Task: estimate the r2SCAN result for Al3F11 (P21/c).
Answer: magnetic moment per atom 0.0 μ_B/atom

Task: estimate the r2SCAN result for Mg2TeSe (I-42d).
Answer: magnetic moment per atom 0.0 μ_B/atom

Q: What does MS2 give for the Na-Lu-Pt compound NaLu6Pt7 (R-3)?
A: The magnetic moment per atom is 0.0 μ_B/atom.

Q: What does HSE06 give for silver selenate (Fddd)?
A: The magnetic moment per atom is 0.0 μ_B/atom.

Task: estimate the r2SCAN result for Sc2Hf3C2N3 (I4/mmm).
Answer: magnetic moment per atom 0.0 μ_B/atom

Q: What does HSE06+D3 give for Cd2Li4Si2TeSe7 (Pm)?
A: The magnetic moment per atom is 0.0 μ_B/atom.

Task: estimate the r2SCAN result for LiMo3B8 (C2/m).
Answer: magnetic moment per atom 0.0 μ_B/atom

Q: What does r2SCAN give for the hafnium titanium gold boride Hf2TiAu2B4 (Immm)?
A: The magnetic moment per atom is 0.0 μ_B/atom.